With r2SCAN meta-GGA, we obtain for Zr6C2N (space group P-31m, No. 162) a cell length a of 5.736 Å, a c-axis lattice parameter of 5.386 Å, a mass per unit volume of 6.335 g/cm3 and a mean distance to the closest neighbouring atom of 2.289 Å.
With r2SCAN meta-GGA, we obtain for In5AlAs2P4 (space group P1) (+0.5% biaxial strain in the (010) plane) a cell volume per atom of 25.8 Å^3/atom.
With rev-vdW-DF2, we obtain for SnPTe3 (space group P21/m, No. 11) a cell volume per atom of 30.0 Å^3/atom.
Calculations on CdSnSb2 (space group Pmn21, No. 31) with r2SCAN meta-GGA yield a mass per unit volume of 5.594 g/cm3 and a mean distance to the closest neighbouring atom of 2.800 Å.
With DFT (PBEsol), we obtain for Mo2Ga2C (space group P63/mmc, No. 194) (-1.6% uniaxial strain along [0001]) a density of states within about 0.2 eV of the Fermi energy of 0.408 states/eV per atom, an energy difference ΔE with respect to the unstrained lattice of 3.336 meV/atom and a uniaxial stress (+ tensile, − compressive) of -4.920 GPa.
Calculations on Hf2S2SeTe (space group Cm, No. 8) (Cm order with 30% unlike pairs) with HSE06 hybrid DFT (remark: doubtful: it includes the strain energy of another functional's geometry) yield an energy relative to the Pm ordering with 60% unlike pairs of -9.080 meV/atom.
Calculations on In2Al4AsPSb4 (space group Cm, No. 8) (+3.38% shear strain between [001] and [010]) with r2SCAN meta-GGA yield a mean distance to the closest neighbouring atom of 2.600 Å, a shortest Al–X distance (X in the first shell) of 2.513 Å and a distance from Al to its farthest first-shell neighbor of 2.680 Å.
Calculations on MoCr4In (space group F-43m, No. 216) (on the lattice of MoCr4Al) with DFT (PBEsol) yield a bulk modulus K of 293 GPa.
Calculations on perovskite KZnF3 (space group Pm-3m) (+1.2% biaxial strain in the (110) plane) with DFT (PBEsol) yield an energy difference ΔE with respect to the unstrained lattice of 1.193 meV/atom and a mean in-plane normal stress in the tension-positive convention of 1.540 GPa.
Calculations on TaCd (space group Cmme, No. 67) with MACE-MPA-0 (machine-learned potential) (remark: without LO-TO splitting) yield a maximum zone-center phonon frequency (no LO-TO splitting) of 132 cm⁻¹.
Calculations on RbCuScF6 (space group P312, No. 149) with DFT (PBEsol) yield a spin polarisation of the electronic states near the Fermi level of -100 % and a largest local magnetic moment (spin contribution) of 0.746 μ_B.
Calculations on ordered Mg0.5Hg0.5S (space group P3m1, No. 156) with DFT-LDA (remark: without LO-TO splitting) yield a maximum zone-center phonon frequency (no LO-TO splitting) of 345 cm⁻¹.
With DFT (PBEsol), we obtain for Ni4Cd3Al (space group I4/mmm) (on the lattice of Pd4Cd3Al) a density of states within about 0.2 eV of the Fermi energy of 0.576 states/eV per atom, a GH of 26.15 GPa, an E_Hill of 68.71 GPa, a C11 of 96.21 GPa, a C12 of 36.16 GPa and a C13 of 52.75 GPa.
Experimentally, MnCo2Si (Fm-3m) has a = 5.654 Å (L21, 298 K). With DFT (PBEsol), we obtain for Heusler MnCo2Si (space group Fm-3m) a cell length a of 5.560 Å, a mass per unit volume of 7.764 g/cm3, a mean distance to the closest neighbouring atom of 2.407 Å, a shortest Mn–X distance (X in the first shell) of 2.407 Å and a distance from Mn to its farthest first-shell neighbor of 2.407 Å.
With DFT (PBEsol), we obtain for HgSe (space group P3221, No. 154) (+2.4% uniaxial strain along [1-100]) an energy difference ΔE with respect to the unstrained lattice of 1.285 meV/atom and a uniaxial stress (+ tensile, − compressive) of 0.684 GPa.
When LiInTe2 (I-42d) is measured, the band gap is 1.5 eV (tetragonal, direct). With PBEsol0, we obtain for chalcopyrite LiInTe2 (space group I-42d, No. 122) a calculated direct band gap of 2.774 eV.
Calculations on BaMgCu2P2 (space group P-3m1, No. 164) with v2-sregTM yield a density of states within about 0.2 eV of the Fermi energy of 0.109 states/eV per atom.
With HSE06 hybrid DFT, we obtain for Sr2CaNAs (space group Imma, No. 74) a calculated bandgap of 1.10 eV.
With PET-OMat-S (machine-learned potential), we obtain for Pd4Cu3Sn2 (space group C2/m, No. 12) (remark: without LO-TO splitting) a maximum zone-center phonon frequency (no LO-TO splitting) of 192 cm⁻¹.
Calculations on YInPt2O7 (space group Imma, No. 74) with r2SCAN meta-GGA yield an average electron effective mass of 1.79 m0.
Calculations on Rh2Pt2Cu3 (space group C2/m, No. 12) (on the lattice of Co2Pt2Cu3) with HSE06 hybrid DFT yield a density of states within about 0.2 eV of the Fermi energy of 0.587 states/eV per atom.
With HSE06 hybrid DFT, we obtain for Sr2RuZnO6 (space group C2/m) a largest local magnetic moment (spin contribution) of 1.393 μ_B.
With r2SCAN meta-GGA, we obtain for BaCaNH (space group P63mc, No. 186) a cell length a of 4.302 Å, a c-axis lattice parameter of 9.657 Å, a mass per unit volume of 4.130 g/cm3 and a mean distance to the closest neighbouring atom of 2.421 Å.
With r2SCAN+rVV10, we obtain for In2HfBr5I (space group I4mm, No. 107) a strong optical absorption onset E_onset at 10 μm⁻¹ of 3.163 eV, a reflectance R at λ = 589 nm of 17.75 %, a refractive index at 589 nm of 2.456, an extinction coefficient at 589 nm of 0.000, a refractive index at 193 nm of 1.532 and an extinction coefficient at 193 nm of 1.469.
With rev-vdW-DF2, we obtain for Sn3HfS3Se5 (space group P3m1, No. 156) a directional harmonic mean hole mass ⟨1/mh*⟩⁻¹ of 0.686 m0.
Calculations on Pb2IrBiO6 (space group R-3, No. 148) with DFT (PBEsol) yield a lowest optical phonon frequency at Γ (imaginary shown as negative) of 82.16 cm⁻¹.
Calculations on Cu2CdGeSe2Te2 (space group P1, No. 1) (P1 order with 50% unlike pairs) with DFT (PBEsol) yield a density of states within about 0.4 eV of the Fermi energy of 0.352 states/eV per atom and an energy per atom referenced to the C2 atomic arrangement of 57.91 meV/atom.
With HSEsol, we obtain for C3H5N9 (space group P-1, No. 2) (+3% biaxial strain in the (001) plane, other dimensions held) a calculated direct band gap of 4.869 eV and a directional harmonic mean hole mass ⟨1/mh*⟩⁻¹ of 5.577 m0.
With r2SCAN meta-GGA, we obtain for Mg2NiAg (space group Fm-3m) a mass per unit volume of 5.626 g/cm3, a mean distance to the closest neighbouring atom of 2.742 Å, a cell length a of 6.333 Å and an avg. NN distance at the Ag site (8 neighbors) of 2.742 Å.
Calculations on Ag4CdHgSn2S4Se4 (space group P1, No. 1) with PET-MAD-S 1.6+D3(BJ) (machine-learned potential) yield a cell volume per atom of 25.7 Å^3/atom.
With r2SCAN meta-GGA, we obtain for SrFeSn2Ge (space group I4mm) a bulk modulus K of 55 GPa.
Calculations on HgZn3S3Te (space group R3m) with r2SCAN meta-GGA yield a heat of formation of -0.63 eV/atom.